Computed values

Calculations on a surface Rh atom (bonded to H and 9 Rh; 0.1 Å above the adsorbate-free surface's top heavy atom; one of 2 alike) beside the adsorbed product of the step C5H5* → C5H4* + H* (earlier: Cp is adsorbed alone) on clean Rh(111) surface (adsorbed at an areal density of 1.01/nm²) with RPBE ΔSCF on r2SCAN+rVV10 geometries (remark: its lab check passed, but had no case like this; the product may have lower forms) yield a binding energy of the Rh 3d5/2 photoemission line (zero at the Fermi level, calibrated using one measured line) of 306.79 eV and an EB(Rh 3d5/2) − EB(substrate Rh 3d5/2) of -0.43 eV.